{"compound": "Co(401) slab", "space_group": "Fm-3m, no. 225", "system": "unreconstructed (100) vicinal", "method": "RPBE on rescaled PBEsol geometries", "remark": "not checked against measurements", "electron work function [eV]": 4.17, "measured": "Co (fcc, Fm-3m): work function = 5 eV"}